Relaxed structures from a DFT study of interstitial O near the interface of SiO2 on Si(111)

They can include metastable forms and reference structures, such as a clean host or a free molecule. Learned potentials proposed many of the starting structures, and made any amorphous part.

A periodic cell (H6O86Si182), relaxed in HSE06:
274
Lattice="11.5491 0 0 0 13.3358 0 -0.2515 0.7446 30.4363" pbc="T T T"
O 6.719 9.706 0.42
Si 5.325 10.524 0.527
Si 9.581 3.574 0.565
Si 7.612 0.198 0.657
Si 11.453 0.271 0.705
Si 0.059 6.901 0.74
Si 3.782 6.929 0.738
Si 9.715 10.236 0.712
Si 1.857 10.277 0.748
Si 3.76 0.442 0.808
Si 1.958 3.47 0.758
Si 5.687 3.591 0.843
Si 7.706 6.735 0.884
Si 7.666 2.454 1.411
Si 7.851 9.011 1.386
Si 11.484 2.483 1.462
Si 1.921 5.725 1.498
Si 9.691 5.73 1.51
Si 0.014 9.117 1.543
Si 3.732 9.153 1.525
Si 1.859 12.52 1.454
Si 9.549 12.457 1.479
Si 5.643 12.591 1.52
Si 5.687 5.809 1.593
Si 3.814 2.534 1.777
Si 7.659 2.464 3.798
Si 11.482 2.487 3.835
Si 7.643 9.144 3.768
Si 1.856 12.496 3.824
Si 9.559 12.475 3.834
Si 1.885 5.772 3.861
Si 5.698 5.815 3.922
Si 9.61 5.784 3.86
Si 11.5 9.133 3.879
Si 3.79 9.153 3.867
Si 5.694 12.491 3.865
Si 3.8 2.486 4.062
Si 9.565 1.361 4.622
Si 7.654 4.689 4.608
Si 1.875 8.009 4.632
Si 9.556 8.025 4.614
Si 5.726 8.054 4.634
Si 3.767 11.379 4.643
Si 7.63 11.358 4.601
Si 11.486 11.371 4.621
Si 1.834 1.359 4.674
Si 5.753 1.36 4.68
Si 3.79 4.719 4.74
Si 11.509 4.685 4.67
Si 1.841 1.355 7.027
Si 5.737 1.358 7.022
Si 9.561 1.363 6.981
Si -0.049 4.695 7.012
Si 7.65 4.701 6.966
Si 1.87 8.021 6.982
Si 5.722 8.05 6.99
Si 9.558 8.03 6.981
Si 3.777 11.373 7
Si 7.637 11.358 6.965
Si 11.48 11.369 6.976
Si 3.791 4.712 7.063
Si 7.649 0.234 7.777
Si 11.463 0.241 7.797
Si 3.787 0.259 7.791
Si 1.861 3.582 7.802
Si 5.735 3.591 7.771
Si 9.561 3.587 7.76
Si -0.06 6.926 7.77
Si 3.796 6.94 7.791
Si 7.633 6.922 7.775
Si 1.845 10.245 7.758
Si 5.71 10.268 7.776
Si 9.559 10.254 7.768
Si 1.86 3.589 10.144
Si 5.739 3.592 10.112
Si 9.559 3.595 10.105
Si -0.053 6.93 10.125
Si 3.791 6.93 10.132
Si 7.629 6.928 10.139
Si 1.837 10.24 10.11
Si 5.711 10.266 10.132
Si 9.561 10.261 10.133
Si 7.638 13.573 10.126
Si 3.784 0.261 10.154
Si 11.457 13.577 10.15
Si -0.083 2.478 10.89
Si 3.808 2.51 10.894
Si 7.652 2.46 10.889
Si 1.87 5.813 10.919
Si 5.7 5.802 10.918
Si 9.568 5.822 10.885
Si -0.083 9.137 10.947
Si 3.772 9.154 10.884
Si 7.637 9.159 10.918
Si 1.844 12.456 10.887
Si 5.711 12.48 10.936
Si 9.532 12.471 10.963
Si -0.08 2.483 13.229
Si 3.82 2.54 13.238
Si 7.664 2.459 13.234
Si 9.58 5.828 13.228
Si 3.763 9.152 13.221
Si 1.833 12.442 13.229
Si 1.878 5.815 13.277
Si 5.689 5.793 13.275
Si -0.099 9.129 13.322
Si 7.64 9.165 13.278
Si 5.704 12.486 13.298
Si 9.504 12.482 13.334
Si 1.888 1.369 13.839
Si 7.663 4.692 13.936
Si 5.695 8.042 13.948
Si 5.717 1.401 14.022
Si -0.057 4.701 14.017
Si 3.766 11.355 14.027
Si 9.573 1.383 14.11
Si 1.866 8.034 14.055
Si 9.51 8.007 14.126
Si 11.431 11.369 14.063
Si 3.767 4.726 14.185
Si 7.585 11.354 14.18
Si 1.928 1.349 16.121
Si 7.684 4.658 16.248
Si 5.685 8.044 16.262
Si 5.71 1.415 16.362
Si -0.031 4.718 16.36
Si 1.873 8.04 16.408
Si 3.728 11.344 16.373
Si 11.367 11.366 16.417
Si 9.602 1.41 16.497
Si 9.467 7.944 16.517
Si 3.762 4.737 16.626
Si 7.532 11.339 16.593
Si 3.796 13.584 17.025
Si 1.799 3.458 17.14
Si 1.753 10.277 17.102
Si 0.064 13.626 17.053
Si 5.787 3.645 17.155
Si 9.608 3.679 17.23
Si 7.437 6.79 17.154
Si -0.049 6.928 17.167
Si 7.606 13.65 17.163
Si 3.845 7.055 17.307
Si 5.546 10.156 17.272
Si 9.472 10.169 17.274
H 3.75 13.616 18.503
O 0.539 0.463 18.632
O 1.483 3.014 18.713
O 6.9 6.469 18.704
O 1.627 10.314 18.733
O 7.433 0.546 18.786
O 6.118 3.883 18.763
O 9.722 3.908 18.867
O 4.131 7.448 18.908
O 5.24 9.851 18.884
O 9.513 9.964 18.918
Si 1.187 1.645 19.53
Si 0.162 6.817 19.497
Si 6.549 5.177 19.648
H 1.206 5.839 19.875
Si 4.532 8.732 19.852
O 10.253 6.265 20.038
O 0.598 8.279 20.101
O 7.941 11.688 20.073
O 2.556 1.143 20.22
Si 9.512 4.819 20.201
Si 1.603 9.559 20.152
Si 8.018 13.294 20.153
Si 8.869 10.393 20.332
O 9.535 13.782 20.349
O 7.921 4.909 20.45
O 3.134 9.198 20.514
O 0.131 1.89 20.72
O 5.308 5.378 20.68
O 7.971 9.238 21.005
O 5.522 8.501 21.136
O 1.097 10.627 21.243
Si 10.639 0.882 21.435
O 10.027 10.736 21.373
O 7.192 13.834 21.395
O 10.112 4.146 21.519
O 4.756 1.395 21.556
Si 3.158 1.496 21.667
O -0.163 12.885 21.942
Si 6.724 9.155 22.03
Si -0.157 11.274 22.004
O 2.719 2.993 22.109
Si 5.191 5.511 22.29
Si 6.024 0.883 22.398
O 10.022 1.77 22.647
O 1.403 6.866 22.605
O 6.352 10.622 22.602
O 6.643 6.081 22.682
O 3.95 6.448 22.775
O 2.584 13.804 22.784
Si 10.424 3.337 22.864
H 0.63 7.287 22.982
O 5.115 4.107 23.085
O 0.418 3.444 23.221
O 5.596 12.966 23.288
O 6.58 2.003 23.401
O 7.146 8.393 23.414
Si 1.981 3.406 23.498
O -0.118 10.789 23.53
Si 2.558 6.359 23.622
Si 6.032 11.547 23.879
Si 7.05 6.892 24
O 9.685 3.991 24.127
O 2.431 4.822 24.062
Si 5.983 3.279 24.161
Si 2.233 0.716 24.352
O 2.336 2.3 24.621
O 8.44 6.315 24.627
O 4.767 11.007 24.716
O 0.722 13.611 24.656
O 7.218 4.061 24.815
O 2.228 10.9 24.771
Si 0.661 10.565 24.912
O 7.263 11.717 24.927
H 9.829 13.115 24.915
O 2.383 7.15 25.034
Si 8.646 4.75 25.068
O 5.827 6.663 25.055
O 3.294 13.236 25.248
O 0.58 9.011 25.289
O 5.017 2.875 25.388
Si 3.477 11.642 25.444
Si 11.101 13.064 25.632
O -0.011 11.538 26.013
Si 1.468 7.939 26.104
Si 7.448 11.983 26.517
O 9.094 4.638 26.618
Si 5.745 6.326 26.639
O 7.467 13.562 26.849
Si 5.085 3.3 26.945
O 5.77 4.765 27.033
O 0.343 7.134 26.969
O 8.842 11.301 26.98
O 3.612 11.403 27.03
O 10.995 13.942 26.97
O 7.056 7.063 27.179
O 2.446 8.607 27.208
O 4.395 6.905 27.262
O 6.232 11.346 27.347
O 3.633 3.356 27.619
O 5.931 2.197 27.75
O 8.505 2.397 27.814
O 10.948 3.138 27.783
O 10.602 9.373 27.763
O 1.586 1.786 27.937
Si 9.438 3.695 27.891
Si 7.291 1.374 27.97
Si 4.824 10.941 27.987
Si -0.01 1.654 28.05
O 9.484 7.041 28.105
Si 10.907 7.799 28.077
Si 3.738 8.131 28.055
Si 9.296 10.267 28.133
O 4.793 9.338 28.154
Si 7.991 7.614 28.336
O 8.075 9.223 28.341
Si 2.692 2.661 28.717
O 9.258 4.402 29.343
O 4.612 11.623 29.431
O 7.299 0.75 29.457
O 11.111 1.093 29.501
O 3.366 7.647 29.539
O 0.009 7.66 29.542
O 9.551 11.076 29.501
O 3.515 1.613 29.645
O 1.979 3.833 29.601
O 7.327 7.146 29.712
H 1.592 10.965 29.695
H 5.274 4.354 29.8

A periodic cell (H6O86Si182, charge +1, net moment 1 μB), relaxed in HSE06:
274
Lattice="11.5491 0 0 0 13.3358 0 -0.2515 0.7446 30.4363" pbc="T T T"
O 6.72 9.708 0.423
Si 5.326 10.524 0.521
Si 9.581 3.574 0.56
Si 7.61 0.196 0.651
Si 11.451 0.27 0.697
Si 0.06 6.9 0.735
Si 3.783 6.929 0.732
Si 9.717 10.235 0.706
Si 1.858 10.276 0.742
Si 3.758 0.444 0.801
Si 1.958 3.469 0.75
Si 5.689 3.592 0.837
Si 7.709 6.733 0.881
Si 7.668 2.454 1.408
Si 7.854 9.011 1.383
Si 1.86 12.521 1.448
Si 11.487 2.482 1.458
Si 1.925 5.725 1.496
Si 9.695 5.729 1.508
Si 0.016 9.119 1.54
Si 3.734 9.154 1.522
Si 9.55 12.457 1.475
Si 5.642 12.593 1.515
Si 5.691 5.81 1.59
Si 3.819 2.537 1.773
Si 7.659 2.464 3.791
Si 11.482 2.486 3.829
Si 7.645 9.142 3.765
Si 1.855 12.495 3.817
Si 9.558 12.475 3.828
Si 1.885 5.77 3.857
Si 5.698 5.815 3.917
Si 9.611 5.783 3.855
Si 11.5 9.132 3.874
Si 3.79 9.152 3.861
Si 5.692 12.491 3.859
Si 3.799 2.486 4.057
Si 9.568 1.361 4.619
Si 7.657 4.69 4.605
Si 1.878 8.009 4.63
Si 9.558 8.026 4.613
Si 5.729 8.055 4.633
Si 3.768 11.379 4.64
Si 7.632 11.357 4.598
Si 11.488 11.371 4.618
Si 1.836 1.358 4.671
Si 5.757 1.359 4.677
Si -0.036 4.684 4.668
Si 3.793 4.72 4.739
Si 1.84 1.354 7.022
Si 5.736 1.358 7.017
Si 9.56 1.362 6.976
Si -0.049 4.694 7.008
Si 7.65 4.701 6.961
Si 1.869 8.02 6.978
Si 5.721 8.049 6.986
Si 9.558 8.028 6.978
Si 3.776 11.372 6.995
Si 7.635 11.357 6.959
Si 11.479 11.368 6.971
Si 3.79 4.711 7.06
Si 7.652 0.234 7.776
Si 11.466 0.242 7.796
Si 3.79 0.259 7.791
Si 1.864 3.582 7.803
Si 5.738 3.591 7.77
Si 9.564 3.588 7.759
Si -0.057 6.926 7.77
Si 3.799 6.941 7.791
Si 7.636 6.922 7.776
Si 1.847 10.246 7.758
Si 5.713 10.269 7.775
Si 9.561 10.255 7.766
Si 1.859 3.588 10.142
Si 5.739 3.592 10.109
Si 9.558 3.594 10.103
Si -0.054 6.928 10.123
Si 3.79 6.929 10.13
Si 7.628 6.927 10.137
Si 1.834 10.239 10.107
Si 5.709 10.266 10.129
Si 9.559 10.26 10.129
Si 7.636 13.572 10.123
Si 11.456 13.576 10.148
Si 3.782 0.261 10.151
Si -0.081 2.478 10.893
Si 3.812 2.511 10.897
Si 7.655 2.46 10.892
Si 1.873 5.814 10.922
Si 5.702 5.802 10.921
Si 9.57 5.823 10.886
Si 3.774 9.155 10.886
Si 7.64 9.16 10.92
Si 1.846 12.456 10.89
Si 5.713 12.482 10.938
Si -0.081 9.138 10.95
Si 9.534 12.472 10.966
Si -0.081 2.483 13.229
Si 3.819 2.541 13.238
Si 7.662 2.457 13.234
Si 9.58 5.827 13.227
Si 3.76 9.152 13.221
Si 1.83 12.441 13.23
Si 1.877 5.814 13.277
Si 5.687 5.791 13.276
Si -0.102 9.127 13.322
Si 7.638 9.165 13.277
Si 5.702 12.485 13.298
Si 9.5 12.482 13.334
Si 1.891 1.37 13.844
Si 7.667 4.692 13.94
Si 5.72 1.402 14.029
Si -0.054 4.702 14.022
Si 5.697 8.043 13.952
Si 3.768 11.356 14.032
Si 9.577 1.384 14.117
Si 1.869 8.035 14.061
Si 9.512 8.007 14.132
Si -0.116 11.37 14.07
Si 3.77 4.727 14.193
Si 7.587 11.355 14.187
Si 1.926 1.347 16.124
Si 7.682 4.655 16.25
Si 5.681 8.043 16.264
Si 5.706 1.415 16.367
Si -0.033 4.72 16.362
Si 1.867 8.038 16.411
Si 3.725 11.343 16.374
Si 11.362 11.364 16.421
Si 9.598 1.411 16.5
Si 9.465 7.94 16.519
Si 3.757 4.737 16.631
Si 7.529 11.34 16.598
Si 3.796 13.584 17.035
Si 1.798 3.458 17.149
Si 1.754 10.279 17.11
Si 0.068 13.625 17.061
Si 5.79 3.647 17.164
Si 9.612 3.683 17.239
Si 7.438 6.79 17.161
Si -0.049 6.929 17.178
Si 7.606 13.653 17.173
Si 3.846 7.059 17.317
Si 5.548 10.157 17.281
Si 9.473 10.165 17.282
H 3.749 13.614 18.513
O 0.542 0.464 18.634
O 1.477 3.014 18.716
O 6.899 6.469 18.705
O 1.629 10.317 18.736
O 7.431 0.551 18.79
O 6.121 3.886 18.766
O 9.724 3.913 18.871
O 4.132 7.452 18.912
O 5.237 9.852 18.887
O 9.516 9.951 18.919
Si 1.186 1.645 19.54
Si 0.165 6.821 19.511
Si 6.549 5.179 19.657
H 1.213 5.844 19.879
Si 4.533 8.735 19.862
O 10.255 6.268 20.043
O 0.598 8.287 20.104
O 7.949 11.686 20.053
O 2.558 1.145 20.22
Si 9.516 4.822 20.211
Si 1.603 9.566 20.161
Si 8.019 13.291 20.158
Si 8.871 10.39 20.334
O 9.533 13.787 20.351
O 7.924 4.913 20.451
O 3.133 9.202 20.517
O 0.126 1.891 20.722
O 5.307 5.381 20.681
O 7.97 9.24 21.006
O 5.524 8.503 21.139
O 1.098 10.637 21.244
Si 10.633 0.885 21.443
O 10.029 10.739 21.369
O 7.188 13.813 21.4
O 10.117 4.149 21.525
O 4.758 1.389 21.552
Si 3.162 1.494 21.67
O -0.169 12.889 21.948
Si 6.725 9.16 22.036
Si -0.159 11.278 22.01
O 2.722 2.992 22.11
Si 5.19 5.515 22.294
Si 6.023 0.879 22.401
O 1.397 6.862 22.604
O 6.351 10.629 22.599
O 10.016 1.776 22.651
O 6.642 6.09 22.68
O 3.946 6.45 22.772
O 2.585 13.802 22.784
Si 10.428 3.34 22.872
H 0.625 7.278 22.987
O 5.117 4.11 23.085
O 0.423 3.438 23.22
O 5.59 12.969 23.298
O 6.585 2.006 23.392
O 7.147 8.399 23.419
Si 1.986 3.404 23.5
O -0.121 10.785 23.532
Si 2.555 6.358 23.621
Si 6.028 11.548 23.882
Si 7.05 6.896 24.001
O 9.694 4 24.132
O 2.433 4.821 24.063
Si 5.988 3.279 24.158
Si 2.234 0.714 24.353
O 2.341 2.298 24.622
O 8.439 6.319 24.627
O 4.765 11.001 24.716
O 0.721 13.612 24.654
O 7.222 4.062 24.81
O 2.225 10.895 24.77
Si 0.659 10.563 24.915
O 7.262 11.714 24.927
H 9.829 13.114 24.91
O 2.381 7.151 25.031
Si 8.647 4.755 25.069
O 5.827 6.665 25.054
O 3.292 13.23 25.249
O 0.573 9.01 25.293
O 5.024 2.871 25.385
Si 3.475 11.637 25.443
Si 11.099 13.063 25.628
O -0.012 11.539 26.013
Si 1.466 7.938 26.102
Si 7.447 11.982 26.516
O 9.09 4.641 26.621
Si 5.745 6.325 26.638
O 7.468 13.561 26.849
Si 5.088 3.299 26.94
O 5.772 4.764 27.031
O 0.345 7.13 26.97
O 8.842 11.3 26.979
O 3.61 11.398 27.03
O 10.991 13.943 26.966
O 7.055 7.063 27.179
O 2.445 8.604 27.207
O 4.395 6.902 27.264
O 6.233 11.345 27.35
O 3.634 3.356 27.613
O 5.93 2.197 27.752
O 8.504 2.397 27.819
O 10.948 3.14 27.785
O 10.604 9.371 27.765
O 1.584 1.785 27.935
Si 9.437 3.696 27.889
Si 7.29 1.373 27.966
Si -0.012 1.655 28.044
Si 4.823 10.938 27.983
O 9.485 7.039 28.108
Si 10.907 7.797 28.074
Si 3.738 8.129 28.052
Si 9.297 10.265 28.13
O 4.792 9.337 28.16
Si 7.992 7.613 28.333
O 8.077 9.222 28.346
Si 2.692 2.662 28.708
O 9.258 4.403 29.343
O 4.611 11.622 29.43
O 7.297 0.748 29.456
O 11.11 1.092 29.497
O 3.364 7.644 29.538
O 0.011 7.659 29.541
O 9.555 11.077 29.499
O 3.514 1.616 29.643
O 1.982 3.833 29.597
O 7.328 7.143 29.712
H 1.592 10.964 29.69
H 5.275 4.355 29.795
